| crystal | space group | system | functional | remark | result | measured |
|---|---|---|---|---|---|---|
| HfMgO<sub>4</sub>Zn | Cm, No. 8 | - | PBEsol | - | photon energy at which the absorption coefficient reaches 10 μm⁻¹ 4.646 eV; reflectivity at 589 nm 11.01 %; index of refraction at 589 nm 1.993; imaginary part of the refractive index at 589 nm 0.000; imaginary part of the refractive index at 193 nm 1.142 | - |
| SSb<sub>2</sub>Te<sub>2</sub> | P2/m, No. 10 | -1% uniaxial strain parallel to [010] | B3PW91 | - | photon energy at which the absorption coefficient reaches 10 μm⁻¹ 1.414 eV; reflectivity at 589 nm 60.17 %; index of refraction at 589 nm 6.311; imaginary part of the refractive index at 589 nm 3.150; index of refraction at 193 nm 1.032; imaginary part of the refractive index at 193 nm 1.834 | - |
| Al4N3P | Cm | on the lattice of Ga4N3P | r2SCAN | - | photon energy at which the absorption coefficient reaches 10 μm⁻¹ 4.046 eV; reflectivity at 589 nm 19.18 %; index of refraction at 589 nm 2.557; imaginary part of the refractive index at 589 nm 0.053; index of refraction at 193 nm 2.771; imaginary part of the refractive index at 193 nm 1.603 | - |
| CrSn2O6 | P42/mnm | -0.8% uniaxial strain along [110] | r2SCAN | - | photon energy at which the absorption coefficient reaches 10 μm⁻¹ 1.523 eV; reflectivity at 589 nm 13.34 %; index of refraction at 589 nm 1.996; imaginary part of the refractive index at 589 nm 0.487; index of refraction at 193 nm 1.966; imaginary part of the refractive index at 193 nm 1.140 | - |
| MgSSeSn | P6<sub>3</sub>mc, No. 186 | lattice parameters set to CdSnSSe values | r2SCAN+rVV10 | - | photon energy at which the absorption coefficient reaches 10 μm⁻¹ 2.310 eV; reflectivity at 589 nm 27.80 %; index of refraction at 589 nm 3.208; imaginary part of the refractive index at 589 nm 0.256; index of refraction at 193 nm 1.759; imaginary part of the refractive index at 193 nm 1.401 | - |
| cinnabar-type HgSe | P3<sub>2</sub>21, No. 154 | applied [11-20]–[1-100] shear of +2.4% | rev-vdW-DF2 | - | photon energy at which the absorption coefficient reaches 10 μm⁻¹ 1.742 eV; reflectivity at 589 nm 49.05 %; index of refraction at 589 nm 4.884; imaginary part of the refractive index at 589 nm 1.930; index of refraction at 193 nm 1.188; imaginary part of the refractive index at 193 nm 1.519 | unstrained HgSe (F-43m): refractive index 3.46 (at 589 nm) |
| Cl<sub>3</sub>Ge | R-3, No. 148 | pressurized to 1 GPa | evGW0@r2SCAN | - | photon energy at which the absorption coefficient reaches 10 μm⁻¹ 6.936 eV; imaginary part of the refractive index at 589 nm 0.000 | - |
| chalcopyrite AgAlSe<sub>2</sub> | I-42d, No. 122 | ε = +1.6% along [110], all other strain components zero | r2SCAN0 | - | photon energy at which the absorption coefficient reaches 10 μm⁻¹ 4.468 eV; reflectivity at 589 nm 16.34 %; index of refraction at 589 nm 2.357; imaginary part of the refractive index at 589 nm 0.000; index of refraction at 193 nm 2.694; imaginary part of the refractive index at 193 nm 1.315 | unstrained AgAlSe2 (chalcopyrite, I-42d): refractive index 2.47 |
| CoH<sub>6</sub>Rb<sub>3</sub> | Fm-3m, No. 225 | +1.2% isotropic strain within the (111) plane | B1WC | - | photon energy at which the absorption coefficient reaches 10 μm⁻¹ 5.628 eV; reflectivity at 589 nm 8.018 %; index of refraction at 589 nm 1.790; imaginary part of the refractive index at 589 nm 0.000; index of refraction at 193 nm 2.189; imaginary part of the refractive index at 193 nm 1.482 | - |
| F<sub>8</sub>NbTl | Amm2, No. 38 | - | GW (G0W0 from r2SCAN) | - | photon energy at which the absorption coefficient reaches 10 μm⁻¹ 6.213 eV; reflectivity at 589 nm 5.710 %; index of refraction at 589 nm 1.628; imaginary part of the refractive index at 589 nm 0.000; index of refraction at 193 nm 1.920; imaginary part of the refractive index at 193 nm 0.169 | - |
| NaGaTe₂ | P-4m2 | (001) biaxial strain, ε = -0.5% | PBEsol | - | photon energy at which the absorption coefficient reaches 10 μm⁻¹ 2.300 eV; reflectivity at 589 nm 27.66 %; index of refraction at 589 nm 3.202; imaginary part of the refractive index at 589 nm 0.220; index of refraction at 193 nm 1.439; imaginary part of the refractive index at 193 nm 2.146 | - |
| Hf<sub>2</sub>S<sub>5</sub>SeSn | P3m1, No. 156 | - | N12-SX | - | photon energy at which the absorption coefficient reaches 10 μm⁻¹ 2.728 eV; reflectivity at 589 nm 26.07 %; index of refraction at 589 nm 3.087; imaginary part of the refractive index at 589 nm 0.000; index of refraction at 193 nm 2.831; imaginary part of the refractive index at 193 nm 1.829 | - |
| Ge<sub>3</sub>O<sub>8</sub>Sn<sub>5</sub> | I4mm, No. 107 | - | revPBE0 | - | photon energy at which the absorption coefficient reaches 10 μm⁻¹ 3.550 eV; reflectivity at 589 nm 20.05 %; index of refraction at 589 nm 2.622; imaginary part of the refractive index at 589 nm 0.014; index of refraction at 193 nm 2.144; imaginary part of the refractive index at 193 nm 2.043 | - |
| Ruddlesden–Popper Cd<sub>2</sub>F<sub>7</sub>K<sub>3</sub> | - | - | r2SCAN | - | photon energy at which the absorption coefficient reaches 10 μm⁻¹ 6.185 eV; reflectivity at 589 nm 3.402 %; index of refraction at 589 nm 1.452; imaginary part of the refractive index at 589 nm 0.000; index of refraction at 193 nm 1.691; imaginary part of the refractive index at 193 nm 0.233 | - |
| FeGeRuTi | F-43m, No. 216 | - | rev-vdW-DF2 | - | photon energy at which the absorption coefficient reaches 10 μm⁻¹ 0.936 eV; reflectivity at 589 nm 58.53 %; index of refraction at 589 nm 5.841; imaginary part of the refractive index at 589 nm 3.088; index of refraction at 193 nm 1.699; imaginary part of the refractive index at 193 nm 2.406 | - |
| MgHgGe2P4 | I-4 | - | LAK | - | photon energy at which the absorption coefficient reaches 10 μm⁻¹ 2.456 eV; reflectivity at 589 nm 33.21 %; index of refraction at 589 nm 3.715; imaginary part of the refractive index at 589 nm 0.135; index of refraction at 193 nm 1.740; imaginary part of the refractive index at 193 nm 2.371 | - |
| O<sub>5</sub>SeSn | C2/c, No. 15 | - | DSH | - | photon energy at which the absorption coefficient reaches 10 μm⁻¹ 6.703 eV; reflectivity at 589 nm 6.704 %; index of refraction at 589 nm 1.699; imaginary part of the refractive index at 589 nm 0.000; index of refraction at 193 nm 1.992; imaginary part of the refractive index at 193 nm 0.120 | - |
| F<sub>8</sub>InNa<sub>5</sub> | I-4, No. 82 | - | sX-LDA | - | photon energy at which the absorption coefficient reaches 10 μm⁻¹ 7.703 eV; reflectivity at 589 nm 2.582 %; index of refraction at 589 nm 1.383; imaginary part of the refractive index at 589 nm 0.000; index of refraction at 193 nm 1.488; imaginary part of the refractive index at 193 nm 0.000 | - |
| CdI<sub>3</sub> | C2, No. 5 | +2.4% isotropic strain within the (100) plane | PBEsol | - | photon energy at which the absorption coefficient reaches 10 μm⁻¹ 2.182 eV; reflectivity at 589 nm 29.34 %; index of refraction at 589 nm 3.344; imaginary part of the refractive index at 589 nm 0.243; index of refraction at 193 nm 2.151; imaginary part of the refractive index at 193 nm 1.175 | - |
| monoclinic CaGe<sub>2</sub>O<sub>5</sub> | - | - | HSE06 | - | photon energy at which the absorption coefficient reaches 10 μm⁻¹ 5.978 eV; reflectivity at 589 nm 8.454 %; index of refraction at 589 nm 1.820; imaginary part of the refractive index at 589 nm 0.000; index of refraction at 193 nm 2.125; imaginary part of the refractive index at 193 nm 0.216 | - |
| Rb2LiRhF6 | Fm-3m | - | PBEsol | - | photon energy at which the absorption coefficient reaches 10 μm⁻¹ 5.095 eV; reflectivity at 589 nm 7.705 %; index of refraction at 589 nm 1.766; imaginary part of the refractive index at 589 nm 0.050; index of refraction at 193 nm 2.564; imaginary part of the refractive index at 193 nm 1.357 | - |
| Li2YSbS4 | I-4m2 | - | r2SCAN | doubtful: the k-mesh, or the interpolation on it, may be too coarse | photon energy at which the absorption coefficient reaches 10 μm⁻¹ 0.101 eV; reflectivity at 589 nm 27.69 %; index of refraction at 589 nm 0.793; imaginary part of the refractive index at 589 nm 1.082 | - |
| Ag<sub>3</sub>AlGa<sub>2</sub>S<sub>6</sub> | P31m, No. 157 | P31m ordering, 33% unlike pairs | HSEsol | - | photon energy at which the absorption coefficient reaches 10 μm⁻¹ 2.961 eV; reflectivity at 589 nm 25.63 %; index of refraction at 589 nm 3.051; imaginary part of the refractive index at 589 nm 0.010; index of refraction at 193 nm 2.519; imaginary part of the refractive index at 193 nm 1.715 | - |
| BaBi2PdO5 | P4/mbm | - | r2SCAN | - | photon energy at which the absorption coefficient reaches 10 μm⁻¹ 1.911 eV; reflectivity at 589 nm 30.95 %; index of refraction at 589 nm 3.326; imaginary part of the refractive index at 589 nm 0.745; index of refraction at 193 nm 1.633; imaginary part of the refractive index at 193 nm 1.633 | - |